Relaxed structures from a DFT study of these cases:
- tricarbonyl(cycloheptatriene)molybdenum adsorbed on wurtzite CoO(0001) with 5.7 bridging OH per nm² (a model of cobalt's native oxide)
- the reaction Mo(cht)(CO)3 → Mo(cht)(CO)2* + CO (Mo(cht)(CO)3 = tricarbonyl(cycloheptatriene)molybdenum) on wurtzite CoO(0001) with 5.7 bridging OH per nm² (a model of cobalt's native oxide)
- the reaction O-H* + Mo(cht)(CO)3 → O-Mo(CO)3(cht·H)* (Mo(cht)(CO)3 = tricarbonyl(cycloheptatriene)molybdenum) on wurtzite CoO(0001) with 5.7 bridging OH per nm² (a model of cobalt's native oxide)
- the reaction Mo(cht)(CO)3 → C10H7MoO3* + H* (by C-H scission, and then H2O leaves to the gas, taking the surface's OH with it; Mo(cht)(CO)3 = tricarbonyl(cycloheptatriene)molybdenum) on wurtzite CoO(0001) with 5.7 bridging OH per nm² (a model of cobalt's native oxide)

They can include metastable forms and reference structures, such as a clean host or a free molecule. Learned potentials proposed many of the starting structures, and made any amorphous part.

A slab (C10Co48H22MoO58), relaxed in r2SCAN+rVV10 with the first 40 atoms held:
139
Lattice="12.7368 0 0 -6.3684 11.0304 0 0 0 30" pbc="T T F"
H 1.754 0.906 6
H 8.122 0.905 6.001
H 0.161 3.662 6
H 6.529 3.664 6.001
H -1.429 6.42 6.001
H 4.937 6.42 6
H -3.023 9.176 6.001
H 3.343 9.177 6.001
O 1.616 0.841 6.953
O 7.983 0.842 6.953
O 4.662 0.851 7.036
O 11.029 0.853 7.035
O 0.023 3.599 6.952
O 3.07 3.609 7.035
O 6.391 3.6 6.953
O 9.437 3.61 7.036
O -1.568 6.356 6.953
O 1.477 6.366 7.035
O 4.799 6.357 6.953
O 7.845 6.368 7.035
O -3.161 9.113 6.953
O -0.115 9.124 7.035
O 3.206 9.114 6.953
O 6.253 9.125 7.036
Co -0.131 1.685 7.573
Co 6.237 1.686 7.574
Co -1.722 4.443 7.574
Co 4.645 4.444 7.575
Co -3.314 7.199 7.574
Co 3.053 7.201 7.575
Co -4.906 9.958 7.574
Co 1.461 9.959 7.574
Co 3.227 1.888 7.74
Co 9.595 1.89 7.74
Co 1.635 4.645 7.739
Co 8.002 4.647 7.74
Co 0.044 7.403 7.741
Co 6.411 7.405 7.74
Co -1.549 10.16 7.74
Co 4.818 10.162 7.739
O 6.372 1.752 9.534
O -0.077 1.916 9.501
O 4.758 4.528 9.516
O -1.688 4.657 9.511
O 3.154 7.305 9.509
O -3.281 7.398 9.514
O 1.555 10.129 9.543
O -4.874 10.161 9.512
O 3.224 1.799 9.689
O 9.534 1.907 9.71
O 1.648 4.56 9.702
O 7.923 4.665 9.698
O 0.057 7.324 9.703
O 6.348 7.424 9.699
O -1.558 10.031 9.689
O 4.762 10.169 9.69
Co 1.507 0.979 10.124
Co 6.348 3.606 10.148
Co -0.08 3.757 10.131
Co 4.755 6.383 10.125
Co -1.669 6.505 10.128
Co -3.283 9.241 10.144
Co 3.148 9.16 10.107
Co 4.806 0.85 10.331
Co 7.967 0.906 10.295
Co 11.138 0.994 10.351
Co 3.231 3.632 10.387
Co 9.518 3.759 10.379
Co 1.641 6.398 10.391
Co 7.928 6.51 10.392
Co 0.048 9.162 10.388
Co 6.342 9.266 10.4
O 1.423 1.058 12.035
O -0.174 3.851 12.046
O 4.812 6.18 12.024
O -1.749 6.612 12.041
O 3.199 8.958 12.007
O 6.448 3.392 12.06
O -3.385 9.331 12.058
O 4.805 0.727 12.305
O 8.154 0.876 12.272
O 11.164 0.994 12.315
O 3.291 3.523 12.378
O 9.464 3.859 12.36
O 1.689 6.302 12.385
O 7.885 6.576 12.388
O 0.126 9.097 12.389
O 6.294 9.304 12.394
Co 6.465 1.63 12.751
Co -0.027 2.067 12.817
Co 4.945 4.437 12.831
Co -1.643 4.838 12.847
Co 3.348 7.214 12.836
Co -3.239 7.558 12.849
Co 1.784 10.023 12.85
Co 4.573 10.142 12.849
Co 3.135 1.625 12.874
Co 1.568 4.401 12.859
Co 7.772 4.668 12.871
Co -0.024 7.183 12.876
Co 6.159 7.389 12.891
Co -1.643 9.881 12.864
Co -4.846 10.324 12.857
Co 9.628 2.002 13.056
O 2.489 0.349 14.247
O 0.951 3.103 14.22
O 6.318 4.779 14.184
O -0.663 5.883 14.241
O 4.711 7.524 14.238
O -2.248 8.587 14.233
O 3.159 10.163 14.27
O 6.403 1.073 14.772
H 1.544 2.614 14.803
H -0.083 5.393 14.834
H -1.666 8.106 14.832
H 4.556 8.284 14.811
H 6.189 5.414 14.896
H -3.297 10.915 14.857
H 3.036 10.897 14.884
H 11.53 0.667 14.993
C 10.158 2.353 14.959
H 9.405 4.354 15.053
C 7.149 1.468 15.61
C 9.896 3.558 15.614
C 11.175 1.453 15.664
H -0.69 2.044 15.965
C 10.516 0.838 16.858
Mo 8.347 2.266 16.868
H 4.003 10.794 16.893
C 7.048 3.712 16.97
C 10.101 3.875 17.002
O 6.289 4.574 17.111
H -2.789 4.915 17.272
C 10.308 1.565 18.01
C 10.296 2.997 18.081
C 7.325 1.467 18.347
H 10.109 1.033 18.934
H 10.273 3.438 19.07
O 6.72 1.016 19.22
